{"formula": "the aqueous cleavage of the Si-Si bond of SiF3-SiH3 (a cluster model of silicon) by F⁻ with NH4⁺", "case": "3 further explicit waters, etchant at 1 mol/L, its parts already together, associative path", "xc": "DLPNO-CCSD(T)/CBS//B3LYP-D4 plus ωB97M-V/SMD solvation", "remark": "this method missed its lab check; the change with temperature is unreliable", "base-10 logarithm of the per-bond Eyring rate in s⁻¹ at 80 °C and a pre-associated etchant concentration of 1 mol L⁻¹": 0.0}
{"formula": "the aqueous oxidation of the Si-H bond of Si(SiH3)2F-H (a cluster model of silicon) by H2O2 with F⁻", "case": "3 further explicit waters, etchant at 1 mol/L, its parts already together, multistep oxidation", "xc": "LC-ωPBE-D3(BJ)/SMD//B3LYP-D4", "remark": "this method missed its lab check; the change with temperature is unreliable", "base-10 logarithm of the per-bond Eyring rate in s⁻¹ at 80 °C and a pre-associated etchant concentration of 1 mol L⁻¹": -3.1}
{"formula": "aqueous oxidation of the Si-H bond of Si(CH3)3-H (a cluster model of hydrogen-rich SiC or SiCO) by peracetic acid", "case": "3 further explicit waters, etchant at 1 mol/L, one-step oxidation", "xc": "PBE0-D3(BJ)/SMD//B3LYP-D4", "remark": "this method missed its lab check; the change with temperature is unreliable; B3LYP-D4 and ωB97M-V disagree, so the saddle may be misplaced", "base-10 logarithm of the per-bond Eyring rate in s⁻¹ at 80 °C and an etchant concentration of 1 mol L⁻¹": -3.2}
{"formula": "Ge–Cl bond-breaking reaction of Ge(OH)₃-Cl with HCl in water", "case": "3 further explicit waters, etchant at 1 mol/L, its parts already together, associative path", "xc": "r²SCAN-D4/SMD//B3LYP-D4", "remark": "this method missed its lab check; the change with temperature is unreliable", "base-10 logarithm of the per-bond Eyring rate in s⁻¹ at 80 °C and a pre-associated etchant concentration of 1 mol L⁻¹": 8.4}
{"formula": "aqueous H₂O₂ + HCl oxidation of the Si–H bond of SiH₃-H", "case": "3 further explicit waters, etchant at 1 mol/L, its parts already together, one-step oxidation", "xc": "DLPNO-CCSD(T)/CBS//B3LYP-D4 plus ωB97M-V/SMD solvation", "remark": "this method missed its lab check; the change with temperature is unreliable; another saddle is lower in this method", "base-10 logarithm of the per-bond Eyring rate in s⁻¹ at 80 °C and a pre-associated etchant concentration of 1 mol L⁻¹": -9.9}
{"formula": "Al-N bond-breaking step in wet etching of AlN (modeled by the AlF₂(H₂O)-NHAl(OH)₂(H₂O) cluster) by liquid water", "case": "3 further explicit waters, in pure water, hydrolysis", "xc": "PBE0-D3(BJ)/SMD//B3LYP-D4", "remark": "this method missed its lab check; the change with temperature is unreliable; the metal has fewer neighbors than in many solids, so may react far more easily than its film; the metal may hold too few waters; ωB97M-V's barriers on metals are below measured ones; forms with a further bridge, which can be much lower, were left out", "base-10 logarithm of the per-bond Eyring rate (s⁻¹) in neat water at 80 °C": 5.6, "base-10 logarithm of the per-bond Eyring rate (s⁻¹) in neat water at 160 °C": 5.7}
{"formula": "Ga-O bond-breaking step in the aqueous HCl etching of In, Ga, Zn or Sn oxide (e.g. IGZO or ITO, modeled by the Ga(OH)₂(H₂O)-OZn(OH)(H₂O)₂ cluster)", "case": "3 further explicit waters, etchant at 1 mol/L, its parts already together, a path on which the metal first binds the new group", "xc": "r²SCAN-D4/SMD//B3LYP-D4", "remark": "this method missed its lab check; the change with temperature is unreliable; the metal has fewer neighbors than in many solids, so may react far more easily than its film; the metal may hold too few waters; ωB97M-V's barriers on metals are below measured ones; forms with a further bridge, which can be much lower, were left out", "base-10 logarithm of the per-bond Eyring rate in s⁻¹ at 80 °C and a pre-associated etchant concentration of 1 mol L⁻¹": 5.7}
{"formula": "SiH₃-SiH₃ as a silicon cluster model, Si-Si bond oxidized by Br₂(aq)", "case": "3 further explicit waters, etchant at 1 mol/L, one-step oxidation", "xc": "ωB97M-V/C-PCM//B3LYP-D4", "remark": "this method missed its lab check; the change with temperature is unreliable", "base-10 logarithm of the per-bond Eyring rate in s⁻¹ at 80 °C and an etchant concentration of 1 mol L⁻¹": -1.7}